DFT results

Compound  Space group  Theory  Result
Nd1 Pd2 Si2  I4/mmm  r2SCAN meta-GGA  C11 214 GPa; C12 70.9 GPa; C13 110 GPa; C33 219 GPa; C44 75.7 GPa; C66 49.8 GPa
NaMnVO4  Pnma  r²SCAN+U  C11 158 GPa; C12 48.9 GPa; C13 63.2 GPa; C22 138 GPa; C23 55.1 GPa; C33 144 GPa
Mg1 O6 Rh1 Sr2  I4/m  r2SCAN meta-GGA  C16 -0.1 GPa
Al1 Cu2 Mg1  Fm-3m  r2SCAN meta-GGA  C11 142 GPa; C12 88.6 GPa; C44 90.9 GPa
Gd1 Mo1 O5  P21/c  r2SCAN meta-GGA  C46 5.6 GPa
In1 Ir2 Ti1  I4/mmm  r2SCAN meta-GGA  C11 324 GPa; C12 174 GPa; C13 180 GPa; C33 346 GPa; C44 113 GPa; C66 151 GPa
Ca2 O6 Rh1 Sc1  P21/c  r2SCAN meta-GGA  C11 250 GPa; C12 138 GPa; C13 105 GPa; C22 273 GPa; C23 102 GPa; C33 295 GPa
LiErW2O8  P2/c  r2SCAN meta-GGA  C46 16.3 GPa